First-principles data

GGA-PBEsol predicts that Ta at the (11-21)[1-100] symmetric tilt grain boundary in hcp Ru (one solute atom per 0.84 nm²) (remark: the same calculation in r2SCAN missed its lab check) has a minimum segregation energy over all sites, relative to a substitutional site in bulk Ru (negative if bound) of -0.34 eV.